DFT results

At the RPBE level, NH3 on clean NiAl(110) (molecularly adsorbed at 1.08 per nm²) shows a shortest bond from adsorbate N to surface Al of 2.14 Å. At the rev-vdW-DF2 level, SiN/IrAl(110) with mixed Al/Ir termination shows a shortest bond from adsorbate N to surface Al of 1.97 Å, a shortest bond from adsorbate N to surface Ir of 2.25 Å, a shortest bond from adsorbate Si to surface Ir of 2.44 Å, a shortest bond from adsorbate Si to surface Al of 2.68 Å and a N-Si bond length within the adsorbate of 1.77 Å.